DFT results

| Crystal | Symmetry | Theory | Result | expt. |
|---|---|---|---|---|
| AlN | F-43m | PBEsol | VRH shear modulus G 119.0 GPa; Young's modulus (Voigt–Reuss–Hill average) 298.3 GPa; C$_{11}$ 287.5 GPa; C$_{12}$ 158.6 GPa; C$_{44}$ 179.3 GPa | AlN (P63mc): shear modulus = 131 GPa (ceramic, average over several tests, plate impact tests), Young's modulus = 345 GPa (bulk value) |
| Re$_3$Mn$_3$Pt$_2$ | Amm2 | PET-OMat-S (machine-learned potential) | VRH shear modulus G 136.4 GPa; Young's modulus (Voigt–Reuss–Hill average) 351.5 GPa | - |
| ordered Sn$_{0.2}$Ge$_{0.4}$Si$_{0.4}$ | Cm | MACE-MPA-0 (machine-learned potential) | VRH shear modulus G 31.65 GPa; Young's modulus (Voigt–Reuss–Hill average) 82.11 GPa; ν$_{VRH}$ 0.297; Vickers hardness (empirical model) 4.779 GPa; longitudinal wave speed c$_L$ in a polycrystal 4.989 km/s; isotropic aggregate V$_S$ 2.680 km/s | - |
| InGaAlP$_3$ | Pmm2 | PET-OMat-S (machine-learned potential) | VRH shear modulus G 40.82 GPa; Young's modulus (Voigt–Reuss–Hill average) 103.0 GPa; ν$_{VRH}$ 0.261; Vickers hardness (empirical model) 6.163 GPa; longitudinal wave speed c$_L$ in a polycrystal 5.821 km/s; isotropic aggregate V$_S$ 3.309 km/s | - |
| ordered Hf$_{0.5}$Zr$_{0.25}$Ti$_{0.25}$N | Cm | PET-MAD-S 1.6 (machine-learned potential) | VRH shear modulus G 135.4 GPa; Young's modulus (Voigt–Reuss–Hill average) 337.6 GPa; ν$_{VRH}$ 0.247; longitudinal wave speed c$_L$ in a polycrystal 6.298 km/s; isotropic aggregate V$_S$ 3.652 km/s; θ$_D$ from the mean sound velocity 537.9 K | - |
| CdI2 | R-3m | r2SCAN+rVV10 | VRH shear modulus G 9.45 GPa; Young's modulus (Voigt–Reuss–Hill average) 24.27 GPa; C$_{11}$ 45.57 GPa; C$_{12}$ 17.12 GPa; C$_{13}$ 8.46 GPa | CdI2 (CdI2 type, P-3m1): shear modulus = 8.51 GPa (298 K, Hill average of single-crystal elastic constants, Brillouin scattering) |
| Sn$_3$S$_5$Se | P3m1 | PET-OMat-S+D3(BJ) (machine-learned potential) | VRH shear modulus G 19.05 GPa; Young's modulus (Voigt–Reuss–Hill average) 48.79 GPa; C$_{11}$ 124.7 GPa; C$_{12}$ 38.02 GPa; C$_{13}$ 18.62 GPa; C$_{33}$ 27.69 GPa | - |
| Lu2ZnS4 | Fd-3m | PET-OMat-S+D3(BJ) (machine-learned potential) | VRH shear modulus G 30.77 GPa; Young's modulus (Voigt–Reuss–Hill average) 81.17 GPa; C$_{11}$ 104.4 GPa; C$_{12}$ 59.98 GPa; C$_{44}$ 38.27 GPa; ν$_{VRH}$ 0.319 | - |